Calculated properties

* CuAu(101) on TaN(11−20) (ε-TaN structure): r²SCAN+rVV10 work of interfacial separation per unit area 1.67 J/m², W_ad (capped at 2γ_metal) 1.67 J/m², equilibrium contact angle 79 °, vertical distance across the interface 2.07 Å
* tetragonal CdSnAs2 (110)/hexagonal WSe2 (0001): r²SCAN+rVV10 interface separation energy 0.26 J/m², shortest nearest-neighbour distance across the interface 3.34 Å, dipole potential step across the interface 0.06 eV
* trigonal V6C5 (0001)/hexagonal WS2 (0001): r²SCAN+rVV10 (remark: this method failed a lab check: work of separation) interface separation energy 0.44 J/m²
* cubic LiAlGe (110)/hexagonal Ba4Ta2O9 (10-10): r²SCAN+rVV10 interface separation energy 0.78 J/m², shortest nearest-neighbour distance across the interface 1.81 Å, dipole potential step across the interface 2.57 eV
* I41/a BaWO4(001) on Pbca ZnSb(100): r²SCAN+rVV10 interface separation energy 0.25 J/m², shortest nearest-neighbour distance across the interface 2.12 Å, dipole potential step across the interface -0.86 eV
* P21/m MoTe2(001) on Pm-3n W(111): r²SCAN+rVV10 interface separation energy 2.41 J/m², shortest nearest-neighbour distance across the interface 2.69 Å, contact potential difference (CPD) 0.48 eV
* tetragonal TiH2 (112)/rhombohedral LiTaO3 (11-20): r²SCAN+rVV10 (remark: this method failed a lab check: work of separation) interface separation energy 2.10 J/m²
* tetragonal Pa (110)/trigonal Si3N4 (10-10): r²SCAN+rVV10 (remark: this method failed a lab check: work of separation) interface separation energy 2.85 J/m²
* Pd(111) on GaPO4(01−12) (berlinite structure): r²SCAN+rVV10 (remark: this method failed a lab check: a work of adhesion's change between two substrates) work of interfacial separation per unit area 0.96 J/m², W_ad (capped at 2γ_metal) 0.96 J/m², equilibrium contact angle 119 °
* tetragonal TiAlN2 (001) [rock salt (100)]/hexagonal Pm (0001): r²SCAN+rVV10 interface separation energy 1.89 J/m², shortest nearest-neighbour distance across the interface 2.73 Å, contact potential difference (CPD) -1.52 eV
* Na(110) on Zr-ended SrZrO3(010) (orthorhombic perovskite structure): r²SCAN+rVV10 (remark: this method failed a lab check: a work of adhesion's change between two substrates) work of interfacial separation per unit area 0.66 J/m², W_ad (capped at 2γ_metal) 0.53 J/m², equilibrium contact angle 0 °
* Ag (001) deposited on BaF2 (111) (fluorite type): r²SCAN+rVV10 (remark: this method failed a lab check: a work of adhesion's change between two substrates) work of interfacial separation per unit area 0.44 J/m², W_ad (capped at 2γ_metal) 0.44 J/m², equilibrium contact angle 131 °
* orthorhombic LiB3O5 (210)/monoclinic BiO2 (100): r²SCAN+rVV10 interface separation energy 0.53 J/m², shortest nearest-neighbour distance across the interface 1.47 Å, dipole potential step across the interface 2.09 eV
* tetragonal Ga2AsP (100) [zincblende (110)]/hexagonal CaTa4O11 (11-20): r²SCAN+rVV10 interface separation energy 1.01 J/m², shortest nearest-neighbour distance across the interface 1.91 Å
* tetragonal Pt2Si (100)/cubic GeTe (100): r²SCAN+rVV10 (remark: this method failed a lab check: work of separation) interface separation energy 1.42 J/m²
* orthorhombic PtSi (101)/cubic La2O3 (110): r²SCAN+rVV10 (remark: this method failed a lab check: work of separation) interface separation energy 1.23 J/m²
* Pb (001) deposited on OsB2 (110) (ruthenium diboride type): r²SCAN+rVV10 work of interfacial separation per unit area 1.50 J/m², equilibrium contact angle 0 °, vertical distance across the interface 2.29 Å
* cubic SrO (100)/rhombohedral BaGeF6 (10-10): r²SCAN+rVV10 interface separation energy 0.45 J/m², shortest nearest-neighbour distance across the interface 2.64 Å, dipole potential step across the interface -1.23 eV
* orthorhombic LaGaO3 (100)/orthorhombic SrHfO3 (001): r²SCAN+rVV10 interface separation energy 3.18 J/m², shortest nearest-neighbour distance across the interface 1.94 Å, dipole potential step across the interface 0.12 eV
* cubic CaF2 (110)/monoclinic LaTaO4 (100): r²SCAN+rVV10 interface separation energy 1.73 J/m², shortest nearest-neighbour distance across the interface 2.29 Å, dipole potential step across the interface -0.75 eV
* I-42d ZnSnP2(110) on I-42d CdSnP2(110): r²SCAN+rVV10 interface separation work (W_sep) 1.76 J/m², smallest atom-to-atom distance between the two slabs 2.39 Å, potential energy step across the interfacial dipole layer 0.09 eV
* hexagonal WN (0001)/monoclinic ScNbO4 (110): r²SCAN+rVV10 (remark: this method failed a lab check: work of separation) interface separation energy 2.25 J/m²
* tetragonal Ta2Ni (211)/SnSe (100) [Pnma]: r²SCAN+rVV10 (remark: this method failed a lab check: work of separation) interface separation energy 2.46 J/m²
* cubic Ni (110)/SiC (110) [F-43m]: r²SCAN+rVV10 (remark: this method failed a lab check: work of separation) interface separation energy 3.58 J/m²